| Compound | Case | Method | Remark | Infrared intensity (per cell, field normal to the surface) [km/mol] |
|---|---|---|---|---|
| Si(001)-2×1 with adsorbed H on all spectator sites | band of the twist of SiH2 bonded to two Si (one mode per cell) at the reacting site before the step Cl* + H* → HCl(g) (with one atom from each of two neighbouring top atoms that aren't dimerised (SiH-Cl and SiH-H); each site atom also has an outer H), 2.4 nm² per periodic cell | rev-vdW-DF2 | not checked against measurements | 0.0 |
| amorphous SiO2 with 4.1 OH/nm² | band of the rock of CH3 bonded to Si (mixed with the antisymmetric Si-C stretch of CH3 bonded to Si; motion of the slab's own bonds; the 3rd highest in wavenumber of 3 such; 3 modes per cell) at the reacting site after the step O-H* + SiMe3Cl → O-SiMe3* + HCl, 1.5 nm² per periodic cell | r²SCAN+rVV10 | not checked against measurements; one small patch, and a learned potential made the glass; the product may have lower forms; less sure, as it couples to atoms that were held | 27 |